Formula, Space group, Case, Theory, Remark, Electronic DOS in a window of about ±0.2 eV centered on the Fermi energy [states/eV per atom]
Hf3 Y4, "I4/mmm, tetragonal", +3% (001) biaxial strain, r2SCAN+SOC, "doubtful: the average over energy may be far from the value at the Fermi level itself, and can even change the other way", 1.553